Calculated properties

Within r²SCAN ΔSCF on r²SCAN+rVV10 geometries, a C atom (in C8H20HfO4; bonded to 3 H and C; C-C 1.52 Å; one of 3 alike) of reacted Hf(OEt)4 (split into C6H15HfO3 (on O) and C2H5O (on Si)) on a-SiO2 with OH coverage of 4.1 nm⁻² (coverage 0.34 per nm²) (remark: not checked against measurements; one small patch, and a learned potential made the glass; the surface is metastable, as it has a lower form; other products may be lower) is found to have an initial-state part of the C 1s shift (relative to C bonded to 3 H and C in gaseous Hf(OEt)4) of 0.03 eV.